First-principles data

intermetallic HfNb4 [C2/m] | DFT-r2SCAN | mean distance from the Hf site to its 14 nearest neighbours 3.098 Å